DFT results

Compound	Space group	System	Theory	Remark	Result
baddeleyite (zirconium dioxide)	-	Cl-Sc pair (Cl_O–Sc_Zr), charge 0, on the O site with 3 Zr at 2.05 to 2.16 Å, atom: Sc with 6 O at 2.03 to 2.56 Å and 1 Cl at 2.39 Å, part of the defect	PBEsol ΔSCF on r2SCAN geometries	such values missed their lab check, which had only other elements	Sc 2p core-level shift with respect to Sc_Zr in the -1 charge state 0.10 eV
cubic scandia	-	Al-F pair (Al_Sc–F_O), charge -1, on the Sc site with 6 O at 2.12 Å, atom: Sc with 5 O at 2.06 to 2.31 Å and 1 F at 2.19 Å, 2.2 Å from the defect	PBEsol ΔSCF on r2SCAN geometries	such values missed their lab check, which had only other elements; less sure, as charge may have moved towards the hole	Sc 2p core-level shift relative to the same site in the perfect crystal -1.68 eV; Sc 2p binding energy minus its site-averaged value in the defect-free lattice -1.70 eV
aluminum nitride	-	Ge-Sc pair (Ge_Al–Sc_Al), charge +1, atom: Sc with 4 N at 2.03 to 2.08 Å, part of the defect	r2SCAN ΔSCF	such values missed their lab check, which had only other elements	Sc 2p core-level shift with respect to Sc_Al in the 0 charge state 0.58 eV; initial-state contribution to the Sc 2p core-level shift relative to substitutional Sc on the Al site in charge state 0 0.60 eV; core-hole screening contribution to the Sc 2p binding-energy shift with respect to substitutional Sc_Al with charge 0 -0.02 eV
4H-silicon carbide	-	F-Sc pair (F_C–Sc_Si), 4H polytype, charge 0, on the C site with 4 Si at 1.89 Å and the Si site with 4 C at 1.89 to 1.90 Å, atom: Sc with 1 F at 2.01 Å and 3 C at 2.11 to 2.12 Å, part of the defect	r2SCAN ΔSCF	such values missed their lab check, which had only other elements	Sc 2p core-level shift with respect to Sc_Si in the -1 charge state 1.03 eV; initial-state contribution to the Sc 2p core-level shift relative to substitutional Sc on the Si site in charge state -1 1.14 eV; core-hole screening contribution to the Sc 2p binding-energy shift with respect to substitutional Sc_Si with charge -1 -0.11 eV
ceria (CeO2)	Fm-3m	Sc on Ce's site next to a vacancy of O, charge +1, atom: Sc with 7 O at 2.12 to 2.27 Å, part of the defect	HSE06 ΔSCF on r2SCAN geometries	such values missed their lab check, which had only other elements	Sc 2p core-level shift with respect to Sc_Ce in the -1 charge state -0.26 eV